crystal & system & functional & remark & ΔE$_{B}$(O 1s, initial state) with respect to the pristine-film O average [eV] & O 1s BE shift (initial state only, same atom, defective minus pristine) [eV] \\
\hline
amorphous InGaZnO4 (cooled at 270 K/ps) & O atom (of a hydroxyl; neighbours Ga at 2.06 Å (which has 5 O), Zn at 2.14 Å (5 O), In at 2.17 Å (6 O); H at 0.964 Å; 0.96 Å from the defect) at interstitial H (charge +1; as a hydroxyl; nearest metals Ga at 2.3 Å, In at 2.5 Å, Ga at 2.5 Å, Zn at 2.6 Å and Ga at 2.7 Å) & r²SCAN & not checked against measurements; a learned potential made the glass; without the cell's charged background, about 0.2 eV higher per unit of positive charge; with the core hole its sign may differ & 1.12 & 1.87 \\